{"formula": "nickel indium tin sulfide (Ni3InSnS2)", "sg": "R-3m, rhombohedral", "xc": "r2SCAN meta-GGA", "imaginary dielectric function ε_2 (interband only) at 0.5 eV": 72, "imaginary dielectric function ε_2 (interband only) at 0.75 eV": 31, "imaginary dielectric function ε_2 (interband only) at 1 eV": 20, "imaginary dielectric function ε_2 (interband only) at 1.25 eV": 16, "imaginary dielectric function ε_2 (interband only) at 1.5 eV": 15, "imaginary dielectric function ε_2 (interband only) at 2 eV": 13}
{"formula": "tantalum niobium gallium carbide (TaNbGaC)", "sg": "P63mc, hexagonal", "xc": "r2SCAN meta-GGA", "imaginary dielectric function ε_2 (interband only) at 0.5 eV": 27, "imaginary dielectric function ε_2 (interband only) at 0.75 eV": 27, "imaginary dielectric function ε_2 (interband only) at 1 eV": 24, "imaginary dielectric function ε_2 (interband only) at 1.25 eV": 23, "imaginary dielectric function ε_2 (interband only) at 1.5 eV": 20, "imaginary dielectric function ε_2 (interband only) at 2 eV": 16}
{"formula": "Mg3Pd2Zn4", "sg": "C2/m", "xc": "r2SCAN meta-GGA", "imaginary dielectric function ε_2 (interband only) at 0.5 eV": 69, "imaginary dielectric function ε_2 (interband only) at 0.75 eV": 43, "imaginary dielectric function ε_2 (interband only) at 1 eV": 38, "imaginary dielectric function ε_2 (interband only) at 1.25 eV": 35, "imaginary dielectric function ε_2 (interband only) at 1.5 eV": 29, "imaginary dielectric function ε_2 (interband only) at 2 eV": 16}
{"formula": "intermetallic La2NiAu", "sg": "P21/m, monoclinic", "xc": "r2SCAN meta-GGA", "imaginary dielectric function ε_2 (interband only) at 3 eV": 12, "imaginary dielectric function ε_2 (interband only) at 5 eV": 5.1}
{"formula": "magnesium platinum boride (Mg3Pt4B3)", "sg": "I-43d, cubic", "xc": "r2SCAN meta-GGA", "imaginary dielectric function ε_2 (interband only) at 0.5 eV": 30, "imaginary dielectric function ε_2 (interband only) at 0.75 eV": 26, "imaginary dielectric function ε_2 (interband only) at 1 eV": 18, "imaginary dielectric function ε_2 (interband only) at 1.25 eV": 13, "imaginary dielectric function ε_2 (interband only) at 1.5 eV": 17, "imaginary dielectric function ε_2 (interband only) at 2 eV": 30}
{"formula": "intermetallic Sc2Zn5Sn", "sg": "Cmcm, orthorhombic", "xc": "r2SCAN meta-GGA", "imaginary dielectric function ε_2 (interband only) at 0.5 eV": 53, "imaginary dielectric function ε_2 (interband only) at 0.75 eV": 49, "imaginary dielectric function ε_2 (interband only) at 1 eV": 45, "imaginary dielectric function ε_2 (interband only) at 1.25 eV": 36, "imaginary dielectric function ε_2 (interband only) at 1.5 eV": 33, "imaginary dielectric function ε_2 (interband only) at 2 eV": 18}
{"formula": "intermetallic Pd3Cu3Ag", "sg": "P63/m, hexagonal", "xc": "r2SCAN meta-GGA", "imaginary dielectric function ε_2 (interband only) at 0.5 eV": 63, "imaginary dielectric function ε_2 (interband only) at 0.75 eV": 46, "imaginary dielectric function ε_2 (interband only) at 1 eV": 31, "imaginary dielectric function ε_2 (interband only) at 1.25 eV": 29, "imaginary dielectric function ε_2 (interband only) at 1.5 eV": 24, "imaginary dielectric function ε_2 (interband only) at 2 eV": 18}
{"formula": "Sr3Au4Zn4", "sg": "Immm", "xc": "r2SCAN meta-GGA", "imaginary dielectric function ε_2 (interband only) at 0.5 eV": 107, "imaginary dielectric function ε_2 (interband only) at 0.75 eV": 49, "imaginary dielectric function ε_2 (interband only) at 1 eV": 25, "imaginary dielectric function ε_2 (interband only) at 1.25 eV": 16, "imaginary dielectric function ε_2 (interband only) at 1.5 eV": 16, "imaginary dielectric function ε_2 (interband only) at 2 eV": 11}
{"formula": "Ti6Sb2P", "sg": "P-62m, hexagonal", "xc": "r2SCAN meta-GGA", "imaginary dielectric function ε_2 (interband only) at 3 eV": 13, "imaginary dielectric function ε_2 (interband only) at 5 eV": 11}
{"formula": "Sc5CuAg4", "sg": "P4/mmm", "xc": "r2SCAN meta-GGA", "imaginary dielectric function ε_2 (interband only) at 0.5 eV": 75, "imaginary dielectric function ε_2 (interband only) at 0.75 eV": 21, "imaginary dielectric function ε_2 (interband only) at 1 eV": 8.6, "imaginary dielectric function ε_2 (interband only) at 1.25 eV": 7.6, "imaginary dielectric function ε_2 (interband only) at 1.5 eV": 7.2, "imaginary dielectric function ε_2 (interband only) at 2 eV": 6.1}
{"formula": "La2Pt6Ge", "sg": "C2/m", "xc": "r2SCAN meta-GGA", "imaginary dielectric function ε_2 (interband only) at 0.5 eV": 41, "imaginary dielectric function ε_2 (interband only) at 0.75 eV": 31, "imaginary dielectric function ε_2 (interband only) at 1 eV": 31, "imaginary dielectric function ε_2 (interband only) at 1.25 eV": 33, "imaginary dielectric function ε_2 (interband only) at 1.5 eV": 31, "imaginary dielectric function ε_2 (interband only) at 2 eV": 23}
{"formula": "intermetallic Ir2ZrAl", "sg": "I4/mmm, tetragonal", "xc": "r2SCAN meta-GGA", "imaginary dielectric function ε_2 (interband only) at 3 eV": 18, "imaginary dielectric function ε_2 (interband only) at 5 eV": 14}
{"formula": "strontium gold phosphide (SrAu2P)", "sg": "I-4m2, tetragonal", "xc": "r2SCAN meta-GGA", "imaginary dielectric function ε_2 (interband only) at 3 eV": 23, "imaginary dielectric function ε_2 (interband only) at 5 eV": 6.2}
{"formula": "Ta2CSe2", "sg": "P-3m1, trigonal", "xc": "r2SCAN+rVV10", "imaginary dielectric function ε_2 (interband only) at 0.5 eV": 37, "imaginary dielectric function ε_2 (interband only) at 0.75 eV": 38, "imaginary dielectric function ε_2 (interband only) at 1 eV": 28, "imaginary dielectric function ε_2 (interband only) at 1.25 eV": 14, "imaginary dielectric function ε_2 (interband only) at 1.5 eV": 8.1, "imaginary dielectric function ε_2 (interband only) at 2 eV": 8.0}
{"formula": "intermetallic Cr2NiRh2", "sg": "C2/m, monoclinic", "xc": "r2SCAN meta-GGA", "imaginary dielectric function ε_2 (interband only) at 3 eV": 19, "imaginary dielectric function ε_2 (interband only) at 5 eV": 7.3}
{"formula": "intermetallic Ca2Cu5Zn4", "sg": "Fmmm, orthorhombic", "xc": "r2SCAN meta-GGA", "imaginary dielectric function ε_2 (interband only) at 0.5 eV": 103, "imaginary dielectric function ε_2 (interband only) at 0.75 eV": 67, "imaginary dielectric function ε_2 (interband only) at 1 eV": 38, "imaginary dielectric function ε_2 (interband only) at 1.25 eV": 21, "imaginary dielectric function ε_2 (interband only) at 1.5 eV": 15, "imaginary dielectric function ε_2 (interband only) at 2 eV": 10}
{"formula": "YGa3Al2", "sg": "C2/c", "xc": "r2SCAN meta-GGA", "imaginary dielectric function ε_2 (interband only) at 0.5 eV": 75, "imaginary dielectric function ε_2 (interband only) at 0.75 eV": 71, "imaginary dielectric function ε_2 (interband only) at 1 eV": 61, "imaginary dielectric function ε_2 (interband only) at 1.25 eV": 54, "imaginary dielectric function ε_2 (interband only) at 1.5 eV": 43, "imaginary dielectric function ε_2 (interband only) at 2 eV": 35}
{"formula": "magnesium rhodium iridium boride (MgRhIr2B)", "sg": "P4/mmm, tetragonal", "xc": "r2SCAN meta-GGA", "imaginary dielectric function ε_2 (interband only) at 0.5 eV": 25, "imaginary dielectric function ε_2 (interband only) at 0.75 eV": 24, "imaginary dielectric function ε_2 (interband only) at 1 eV": 25, "imaginary dielectric function ε_2 (interband only) at 1.25 eV": 16, "imaginary dielectric function ε_2 (interband only) at 1.5 eV": 16, "imaginary dielectric function ε_2 (interband only) at 2 eV": 25}
{"formula": "barium nickel antimonide (BaNi5Sb2)", "sg": "Immm, orthorhombic", "xc": "r2SCAN meta-GGA", "imaginary dielectric function ε_2 (interband only) at 3 eV": 7.4, "imaginary dielectric function ε_2 (interband only) at 5 eV": 8.4}
{"formula": "ScZrC", "sg": "P21/c", "xc": "r2SCAN meta-GGA", "imaginary dielectric function ε_2 (interband only) at 0.5 eV": 38, "imaginary dielectric function ε_2 (interband only) at 0.75 eV": 24, "imaginary dielectric function ε_2 (interband only) at 1 eV": 26, "imaginary dielectric function ε_2 (interband only) at 1.25 eV": 19, "imaginary dielectric function ε_2 (interband only) at 1.5 eV": 17, "imaginary dielectric function ε_2 (interband only) at 2 eV": 9.1}
{"formula": "Ni3B", "sg": "I-4", "xc": "r2SCAN meta-GGA", "imaginary dielectric function ε_2 (interband only) at 0.5 eV": 125, "imaginary dielectric function ε_2 (interband only) at 0.75 eV": 85, "imaginary dielectric function ε_2 (interband only) at 1 eV": 55, "imaginary dielectric function ε_2 (interband only) at 1.25 eV": 36, "imaginary dielectric function ε_2 (interband only) at 1.5 eV": 25, "imaginary dielectric function ε_2 (interband only) at 2 eV": 16}
{"formula": "gallium tungsten sulfide (GaW4S8)", "sg": "F-43m, cubic", "xc": "r2SCAN meta-GGA", "imaginary dielectric function ε_2 (interband only) at 3 eV": 11, "imaginary dielectric function ε_2 (interband only) at 5 eV": 11}
{"formula": "intermetallic CaAgZn10", "sg": "Pmmm, orthorhombic", "xc": "r2SCAN meta-GGA", "imaginary dielectric function ε_2 (interband only) at 3 eV": 12, "imaginary dielectric function ε_2 (interband only) at 5 eV": 3.9}
{"formula": "silver palladium telluride (AgPdTe)", "sg": "F-43m, cubic", "xc": "r2SCAN meta-GGA", "imaginary dielectric function ε_2 (interband only) at 3 eV": 12, "imaginary dielectric function ε_2 (interband only) at 5 eV": 6.5}